Computed values

(110)-oriented LaY$_4$As$_5$ surface (C2/m, No. 12), 7.8 Å film by PBEsol → E$_{vac}$ − E$_{CBM}$ 3.67 eV
(11$\bar{2}$0)-oriented CsErS$_2$ surface (R$\bar{3}$m, No. 166), 4.0 Å film by PBEsol (remark: doubtful: the run may have ended in a false, metastable or unconverged electronic or spin state) → E$_{vac}$ − E$_{CBM}$ 4.35 eV